We ran PBEsol on r2SCAN+rVV10 geometries on the 6-cation-layer unsupported (101) slab of anatase TiO2 (space group I41/amd) (2×1 cell, bare, doped with 2 In for Ti and 1 O vacancy per 39 Å² cell, dopants in the outermost cation layer) (remark: the same calculation in r2SCAN+rVV10 missed its lab check) and found that its In segregation energy relative to the film center, negative when favorable is -0.218 eV per In.
We ran r2SCAN on r2SCAN+rVV10 geometries on an unsupported 6-cation-layer (001) slab cleaved from ferroelectric o-Hf0.5Zr0.5O2 (Pca21) (polar axis c, Hf and Zr in alternate planes, 1×2 cell, with 2 × (OH⁻ added on the positive face and H⁺ added on the negative face), doped with 2 In for Hf and 1 O vacancy per 53 Å² cell, dopants in the outermost cation layer at the polarization's positive face) (remark: the same calculation in r2SCAN+rVV10 missed its lab check; includes a lasting rearrangement of the host; includes a rearrangement of a face with the dopants in the middle) and found that its In segregation energy relative to the film center, negative when favorable is -0.196 eV per In.